Simulation summary

KHIF (space group Cm); r²SCAN+rVV10 shifted to the HSE06 gap; static index of refraction (electronic only) 1.70; high-frequency dielectric constant 2.90; index of refraction n for 589 nm light 1.74; long-wavelength birefringence 0.104; birefringence (λ = 589 nm) 0.112; Abbe value 31
K2YbMgBi2 (space group P-4m2); r²SCAN+rVV10; volume per atom 35.9 Å3/atom
orthorhombic Na₂NpTeO₇ (space group #40); DFT-r2SCAN; zz component of the Te electric-field-gradient tensor in its principal axis system 21.5 ×10²¹ V/m²; η of the EFG at Te 0.06
ScTiCo4 (space group F-43m); r²SCAN + spin-orbit coupling; Sc orbital magnetic moment (spin quantization axis along a) -0.012 μB; Ti orbital magnetic moment (spin quantization axis along a) -0.027 μB; Co orbital magnetic moment (spin quantization axis along a) 0.069 μB
tetragonal Y₂Ir₄GaGe₃ (space group #115); DFT-r2SCAN; CIE L* 76; a* (CIELAB colour) 0.00; CIELAB b* (+ yellow, − blue) 2; CIELAB chroma 2
monoclinic Be₂MnCl₆ (space group #15); r²SCAN+U shifted to the HSE06 gap; lowest photon energy with direct absorption coefficient α_dir ≥ 1 μm⁻¹ 6.10 eV; theoretical excess of the optical onset over the energy gap 0.13 eV; lowest photon energy with direct absorption coefficient α_dir ≥ 10 μm⁻¹ 6.71 eV; direct contribution to the absorption coefficient at 589 nm 0.00 per μm; η_max of an ideal 0.5 μm thick solar cell (direct transitions only) 0.0 %
orthorhombic AgHg₂PO₄ (space group #55); DFT-r2SCAN; rate of change of the band gap with pressure 6.8 meV/GPa; theoretical change in band gap per unit volumetric strain -0.43 eV; theoretical hydrostatic deformation potential of the lowest direct gap (dE/d ln V) -0.43 eV; bulk modulus B 62.5 GPa
hexagonal RbMo₃S₃ (space group #176); DFT-r2SCAN; daylight transmittance of a 10 nm film 49 %; spectral extent of optical hyperbolicity 0.49 eV; average imaginary part of the interband relative permittivity (800–2500 nm) 0.11
orthorhombic Sr₂Ag₉In₃ (space group #63); DFT-r2SCAN; maximum ρλ over the transport axes 24.8 ×10⁻¹⁶ Ω m²
MgMnF5 (space group P-1); r²SCAN + spin-orbit coupling; anisotropy constant K 0.87 MJ/m³; magnetocrystalline anisotropy (MCA) 0.47 meV per magnetic atom
rhombohedral Na₆InF₁₂ (space group #148); DFT-r2SCAN; electron density-of-states effective mass 2.1 m0; effective conduction band density of states (300 K) 7.9e+19 per cm³; separation between the lowest conduction band and the next one of the same spin 0.33 eV; effective mass of a hole (m*h) 8.3 m0; density of states effective mass of holes 17 m0; effective density of states in the valence band at 300 K 1.8e+21 per cm³
rhombohedral platinum tribromide (PtBr₃) (space group #148); DFT-HSE06; theoretical minimum direct band gap 1.77 eV; theoretical Eg (with SOC) 1.64 eV; theoretical direct band gap with SOC 1.64 eV
monoclinic Sr(VO)₂(PO₄)₂·4H₂O (space group #9); DFT-HSE06; theoretical VBM–CBM gap 3.80 eV
Ag2HgGeSe2S2 (space group Fmm2); r²SCAN+rVV10; average QTAIM atomic volume of Ag 22.5 Å^3; average QTAIM atomic volume of Hg 25.9 Å^3; average QTAIM atomic volume of Ge 14.7 Å^3; average QTAIM atomic volume of Se 29.2 Å^3; average QTAIM atomic volume of S 25.6 Å^3
Cs3Ag2CdCl9 (space group P-3m1); r²SCAN+rVV10; wavelength at the reflectance minimum 520 nm; dip reflectivity R_dip 1 %
monoclinic TlSnBr₅ (space group #15); r²SCAN+rVV10; NN Sn–Br separation 2.56 angstrom; NN Tl–Br separation 3.30 angstrom
monoclinic La₄Cu₃MoO₁₂ (space group #11); DFT-r2SCAN; VB1–VB2 splitting in the spin channel of the VBM 0.06 eV
monoclinic Y₂B₅ (space group #14); DFT-r2SCAN; Fermi-level DOS projected onto Y 4d orbitals (per eV per Y atom) 0.39; Fermi-level DOS projected onto B 2p orbitals (per eV per B atom) 0.080
tetragonal Ba₂SrCaPt (space group #123); DFT-r2SCAN; wavelength at the reflectance minimum 460 nm; dip reflectivity R_dip 27 %
hexagonal CaNi₆Sb₄ (space group #187); DFT-r2SCAN; CIE L* 72; a* (CIELAB colour) 0.00; CIELAB b* (+ yellow, − blue) 3; CIELAB chroma 3
monoclinic Na₂U₂HfS₆ (space group #12); DFT-r2SCAN; Fermi-level DOS projected onto U 6d orbitals (per eV per U atom) 0.027; Fermi-level DOS projected onto U 5f orbitals (per eV per U atom) 0.30; Fermi-level DOS projected onto Hf 5d orbitals (per eV per Hf atom) 0.030; Fermi-level DOS projected onto S 3p orbitals (per eV per S atom) 0.014
La3Rh4Ga4 (space group C2/m); DFT-r2SCAN; wavelength at the reflectance minimum 520 nm; dip reflectivity R_dip 49 %
orthorhombic Pt₃Ga₂As (space group #63); DFT-r2SCAN; optical absorption per unit volume of a small spherical particle in water between 400 and 700 nm 18 μm²/μm³; optical absorption per unit volume of a small spherical particle in water between 700 and 1350 nm 5.6 μm²/μm³
tetragonal NbNiPt₁₄ (space group #123); DFT-r2SCAN; size of the spin moment per nickel atom with spin-orbit interaction included 1.08 μB